First-principles data

formula; symmetry; case; method; remark; result
the aqueous cleavage of the Si-H bond of Si(OH)3-H by water (helped by H3PO4); -; 3 further explicit waters, etchant at 1 mol/L, associative path; ωB97M-V/SMD//B3LYP-D4; this method missed its lab check; "gas-phase electronic energy component of the Gibbs free energy of activation at 25 °C 28.0 kJ mol⁻¹; continuum solvation contribution to ΔG‡ at 25 °C 28.2 kJ mol⁻¹; zero-point energy contribution to the Gibbs free energy of activation at 25 °C -3.5 kJ mol⁻¹; finite-temperature enthalpy correction to the Gibbs free energy barrier (without ZPVE) at 25 °C -2.5 kJ mol⁻¹; −TΔS‡ at 25 °C 55.1 kJ mol⁻¹"
monoclinic arsenic selenide; -; bismuth-on-arsenic substitution, Wyckoff 4e, CN = 3 (Se), ⟨d⟩ = 2.43 Å, μ = μ(pure element) for each species; r2SCAN+rVV10 with HSE06 band edges; "not converged with the cell's size; not checked against measurements"; "defect formation energy with E_F halfway between the VBM and CBM -0.39 eV; most stable charge state with the Fermi level at midgap 0.00 e"
wurtzite AlN with Ga on 8.33% of the cation sites and Lu on 8.33% of the cation sites; -; stress-free, one quasi-random Al40Ga4Lu4N48 cell, uniform polarization reversal through the layered hexagonal structure; HSE06 on r2SCAN+rVV10 geometries; -; computed VBM–CBM gap (at the transition state) 4.01 eV
zincblende gallium arsenide; #216; nitrogen–gallium defect pair (N_As–Ga_As), charge 0, spin 1, about Cs symmetry, nucleus: As with 4 Ga at 2.44 to 2.56 Å, 3.81 Å from the atom with the most spin, mean of 2 alike; r2SCAN on HSE06 geometries; the ground state is unsure; "⁷⁵As NQCC 18.3 MHz; local spin population from Voronoi analysis 0.038 electrons"
substitutional Sc on an Hf site near the amorphous HfO₂/amorphous InGaZn₄O₇ interface; -; 0.7 Å from interface 1 in a-HfO₂, coordinated by 5 O; HSE; one site in one model; "total spin magnetic moment (q = +1) 0.00 Bohr magnetons; d(Sc–O), shortest bond of the Sc atom, q = +1 1.954 Å; intrinsic atomic orbital (IAO) partial charge of Sc in charge state +1 1.33 e"
elementary step HCOOH* → HCO* + OH* on Ru(10-15) at an O precoverage of 8.9 nm⁻²; -; simulation cell of 1.35 nm² in the surface plane; harmonic transition-state theory on RPBE//rev-vdW-DF2; "the layer rearranges into a higher form than its reference, and a lower one may exist; the barrier may be too high, as the path starts above the reactants' lowest state; the search may have missed a lower arrangement of the layer"; base-10 logarithm of the per-site reverse rate constant in s⁻¹ at 300 °C and unit coverages 2.0
CH₃CH₂I* → CH₃CHI* + H* on Rh(111) precovered with 6.0 Cl/nm²; -; simulation cell of 1.01 nm² in the surface plane; r2SCAN+rVV10//rev-vdW-DF2; "the same calculation in rev-vdW-DF2 missed its lab check on clean surfaces' barriers; any barrier to entering the layer is left out; the slab's lower magnetic state isn't used"; saddle-point energy with respect to the gaseous reactant -0.26 eV
α-cristobalite SiO2(101) with 4.9 single silanols per nm²; -; band of the umbrella of CH3 bonded to Ga (2 modes per cell) at the reacting site after the step O-SiMe3* + GaMe3 → O-GaMe2* + SiMe4 (earlier: SiMe3(NMe2) binds at O-H and loses NMe2 as HNMe2), 1.6 nm² cell; r2SCAN+rVV10; "such values missed their lab check in r2SCAN+rVV10; the product may have lower forms"; "minimum harmonic wavenumber among the band's modes 1225 1/cm; highest harmonic normal-mode frequency within the band 1231 1/cm"
parallel-stacked CdCl₂ (top)/SnSe₂ (bottom) bilayer in the AbC BcA configuration; -; site order bottom to top, uppercase = anion, coherently strained layers; optB86b-vdW; not checked against measurements; "absolute VBM position (referenced to the vacuum above) -6.047 eV; conduction band edge with respect to the vacuum level above the slab -5.356 eV"
silicon (100) surface (2×1) whose dimers each carry one hydrogen atom and one OH group, with all the groups on the same side of the row; -; "F atom (in C5H2F6O2; bonded to C; one of 6 alike) of reacted hexafluoroacetylacetone (enol) (inserted into a surface Si-Si bond), coverage 0.85 × 10¹⁴ cm⁻²"; PBEsol ΔSCF on r2SCAN+rVV10 geometries; "not checked against measurements; the surface is metastable, as it has a lower form; other products may be lower"; F 1s chemical shift relative to F bonded to C in gas-phase Hhfac, mean over 6 alike atoms -2.27 eV
diffusion of the interstitial F along the (112)[1-10] symmetric tilt grain boundary in C11b WSi2; -; -; RPBE; not checked against measurements; segregation energy relative to the same defect in bulk WSi₂ (negative = favourable) -3.23 eV
bare β-Ga2O3(010); -; ordered monolayer of the carboxylic acid C5H10O2 (R-COOH → RCOO* + H*, R = butyl, H* on a surface anion), 1.46 molecules per nm², 1 per cell; optB88-vdW on rev-vdW-DF2 geometries; "not checked against measurements; the uncoated surface has a lower, rebuilt form"; monolayer formation energy per molecule from the uncoated substrate and the vapor (negative values favorable) -3.63 eV
a-InZnO (In:Zn = 1:3); -; In atom (bonded to 6 O at 2.05 to 2.43 Å), undefected host, quenched structure no. 6; r²SCAN; "such values missed their lab check, which had only other elements; a learned potential made the glass; the sign means little, as η is near 1"; "¹¹⁵In quadrupole coupling C_Q (eQV_zz/h) -205 MHz; asymmetry parameter η of the electric field gradient tensor 0.93"
CH₃CH₂CH₂CH₂* dissociation to CH₃CH₂CH₂CH* + H* on the CoSi₂(110) surface exposing both Co and Si; -; -; harmonic transition-state theory on rev-vdW-DF2; "this method missed its lab check on barriers; the barrier may be too low, as DFT didn't follow the whole path"; "log10(k_1/s⁻¹), forward step, T = 200 °C 7.4; log10(k_1/s⁻¹), forward step, T = 300 °C 8.4; log10(k_1/s⁻¹), forward step, T = 400 °C 9.1; base-10 logarithm of the per-site reverse rate constant in s⁻¹ at 300 °C and unit coverages 7.7"
amorphous mixed oxide of indium, gallium and zinc in the atomic proportions 2:3:1; -; "O atom (bonded to 1 In and 2 Ga; 2.89 Å from the defect) at an O vacancy holding one H (charge +1; as H on metal; the missing O was bonded to 1 In and 2 Ga; nearest metals Ga at 1.6 Å, In at 2.5 Å, Ga at 2.8 Å, Ga at 2.8 Å and In at 3.2 Å)"; LAK on r2SCAN geometries; "such values missed their lab check; a learned potential made the glass; includes a lasting rearrangement of the glass"; ¹⁷O NMR quadrupolar coupling parameter C_Q 3.59 MHz
a-InGaO (In:Ga = 1:2); -; "O atom (bonded to 3 In and 1 Ga; 3.47 Å from the defect) at an O vacancy (charge 0; the missing O was bonded to 1 In and 2 Ga; nearest metals Ga at 1.2 Å, In at 2.2 Å, Ga at 2.6 Å, Ga at 2.8 Å and Ga at 3.5 Å)"; LAK on r2SCAN geometries; "such values missed their lab check; a learned potential made the glass"; ¹⁷O NMR quadrupolar coupling parameter C_Q 2.05 MHz
InGaZnO₄ with an amorphous structure; -; "In atom (neighbours O at 2.06, 2.18, 2.20, 2.21, 2.27 and 2.32 Å; nearest metal Ga at 3.08 Å; 6.27 Å from the defect) at an O vacancy holding one H (charge 0; as H on metal; the missing O was bonded to 3 In and 1 Zn; nearest metals Zn at 1.8 Å, In at 2.2 Å, In at 2.4 Å, In at 2.4 Å and Ga at 3.7 Å)"; HSE06 on r2SCAN geometries; "not checked against measurements; a learned potential made the glass; it may ionize in a larger cell; this method's Ga and In couplings were 30 to 70% too small in two measured radicals; the isotropic part lacks core polarization; this form is never the stable one in HSE06"; "¹¹⁵In isotropic hyperfine coupling constant 107 MHz; smallest-magnitude eigenvalue of the In-115 hyperfine matrix 104 MHz; ¹¹⁵In HFCC (intermediate-magnitude principal component) 104 MHz; ¹¹⁵In HFCC (largest-magnitude principal component) 113 MHz"
amorphous-phase ZnSnO₃; -; reaction Zn-O + H2 → Zn-H + H-O of one molecule with one Zn-O bond, 3 typical bonds, averaged; PBE0-D3(BJ) on r2SCAN+rVV10 geometries; "the same calculation in r2SCAN+rVV10 missed its lab check on reaction energies; a learned potential made the glass; the search is unsure in glasses with a metal; reducing the cations instead may be far more favourable; at some sites the attacked bond doesn't fully break; at some sites the energy may include a settling of the glass"; Δ_rE relative to the infinitely separated molecule and glass, negative if exoergic 1.29 eV
amorphous mixed oxide of indium, gallium and zinc in the atomic proportions 1:2:1; -; O atom (bonded to 2 Ga and 1 Zn at 1.83 to 1.98 Å), undefected host, quenched structure no. 8; r²SCAN; "such values missed their lab check; a learned potential made the glass; the sign means little, as η is near 1"; "¹⁷O NMR quadrupolar coupling parameter C_Q -5.42 MHz; asymmetry parameter η of the electric field gradient tensor 0.90"
GaF3(01-12) with one added GaF3 unit; -; reaction Ga* + 3 F* + 2 C2H6(g) → GaF(C2H5)2(g) + 2 HF(g) at the added Ga atom (originally bonded to 6 F), 2.01 nm² cell; ωB97M-V//r2SCAN+rVV10; r2SCAN+rVV10 missed its lab check on which materials etch; overall reaction energy per removed atom 4.43 eV
alpha-molybdenum(VI) oxide; -; bromine-on-oxygen substitution, 4c site, 1-fold coordinated by molybdenum, average site–Mo distance 1.67 Å; HSE; "a lower state may be missing; this method missed its lab check on levels"; spectral width of the emission at room temperature (h⁺ capture, initial q = 0) 0.56 eV
O vacancy near the interface of orthorhombic Hf₀.₅Zr₀.₅O₂(100) on amorphous SiO₂; -; 0.3 Å beyond interface 2, inside orthorhombic Hf₀.₅Zr₀.₅O₂; r²SCAN; "one site in one model; a metastable level in HSE06; the defect moves or rebonds away from this site; the same calculation in HSE06 missed its lab check"; "E(+2/+1) − E_v, orthorhombic Hf₀.₅Zr₀.₅O₂ 3.66 eV; E(+1/0) − E_v, orthorhombic Hf₀.₅Zr₀.₅O₂ 2.43 eV"
wurtzite AlN; P63mc; Ru on Al's site, charge -2, 3 unpaired electrons, no free-carrier scattering, 1e20 defects/cm³; r2SCAN + T-matrix and Boltzmann transport; "this method missed its lab check on dopants that give free carriers; the defect's scattering is probably a little low; leaves out scattering by the defect's spin or reorientation"; "mode-averaged phonon-defect scattering rate at 2 THz with only the interatomic force constants (IFCs) perturbed 0.78 ns⁻¹; mode-averaged phonon-defect scattering rate at 3 THz with only the interatomic force constants (IFCs) perturbed 4.9 ns⁻¹; mode-averaged phonon-defect scattering rate at 4 THz with only the interatomic force constants (IFCs) perturbed 47 ns⁻¹; mode-averaged phonon-defect scattering rate at 6 THz with only the interatomic force constants (IFCs) perturbed 140 ns⁻¹; mode-averaged phonon-defect scattering rate at 8 THz with only the interatomic force constants (IFCs) perturbed 150 ns⁻¹; mode-averaged phonon-defect scattering rate at 12 THz with only the interatomic force constants (IFCs) perturbed 160 ns⁻¹"
bilayer of GaSe-type Ga2SeTe (Se-Ga-Ga-Te from the bottom) on SnSe2 in AbC AbbA stacking; -; site order bottom to top, uppercase = anion, coherently strained layers; HSE06 on r2SCAN+rVV10 geometries; not checked against measurements; computed VBM–CBM gap 0.61 eV
surface-hydroxylated α-Al₂O₃(0001) with bridge-bonded OH at an areal density of 15.3 nm⁻²; -; "gain peak (mostly the O-H stretch of hydrogen-bonded OH bonded to two Al; the lower in wavenumber of 2 such) in the infrared difference spectrum (after less before, reacting groups only, field normal to the surface, 20 cm-1 line width) of the step O-H* + Si(nPr)Cl3 → O-Si(nPr)Cl2* + HCl, lateral cell size 1.4 nm²"; r2SCAN+rVV10; "not checked against measurements; the product may have lower forms"; IR intensity increase ΔI per cell, as one line of the same peak height 88 km/mol
C–SiCl₃ bond scission in cyclo[C(CH₃)(SiCl₃)CHCHCHCH]* giving (MeCp)* + SiCl₃* on Si-terminated HfSi(210) (lattice axes b < c < a); -; -; harmonic transition-state theory on RPBE//rev-vdW-DF2; -; "base-10 logarithm of the per-site reverse rate constant in s⁻¹ at 300 °C and unit coverages -15.1; log10 of the reactive sticking probability at 300 °C -18.6"
reaction MoCp2Cl2* → MoCpCl2* + (Cp)* on Mo(110) precovered with 14.3 Al per nm²; -; simulation cell of 1.75 nm² in the surface plane; RPBE//rev-vdW-DF2; "the clean surface's value is doubtful; the clean surface was searched harder than the layer; only an estimate, as no saddle converged; it binds differently on the clean surface"; difference in gas-referenced transition-state energy between the covered and clean surfaces (covered − clean) 1.44 eV
rock-salt AlN co-doped with 4.17 at.% In and 4.17 at.% Lu (cation basis); -; fully relaxed, single Al₄₄In₂Lu₂N₄₈ SQS; HSE06 on r2SCAN+rVV10 geometries; not checked against measurements; "VBM position with the wurtzite VBM as zero, anion-aligned 0.86 eV; E_CBM − E_CBM(wurtzite), aligned at the anions 1.06 eV"
bare monoclinic HfO2(-111); -; "Si atom (in Br3Si; bonded to 3 Br, and to O of the surface) of reacted SiBr4 (split into Br3Si (on Hf and O) and Br (on Hf)), coverage 0.76 per nm²"; r2SCAN on r2SCAN+rVV10 geometries; other products may be lower; "atoms-in-molecules (AIM) charge on Si in the ground state 2.78 e; QTAIM charge of Si in the presence of the core hole, including the hole's charge 1.93 e; adsorbate's uptake of Bader electrons in response to core ionisation (overstates the charge transfer) 0.29"
single-layer GaS topped by a parallel MgCl₂ monolayer that slides to take the stacking sequence from AbbA BcA to AbbA CaB; -; site order bottom to top, uppercase = anion, coherently strained layers; r2SCAN+rVV10; "not checked against measurements; the shear stress is rough"; peak interlayer shear stress (out of AbbA BcA stacking) 234 MPa
O vacancy with Mg in place of Hf beside it near the interface of monoclinic HfO2(001) on amorphous SiO2; -; 0.7 Å from interface 1 in m-HfO₂; HSE; "one site in one model; one charge is only metastable; this method missed its lab check"; (-1/-2) charge transition level above the VBM of monoclinic HfO₂ 5.99 eV
bare Ni(111); -; ordered monolayer of the phosphonic acid C6H7O3P (R-PO(OH)2 → RPO3H* + ½ H2, R = phenyl), 3.21 molecules per nm², 1 per cell; rev-vdW-DF2; -; "average number of bonds between adsorbate and surface, N_b 3 per molecule; mean d(O_mol–Ni_surf) 2.09 Å"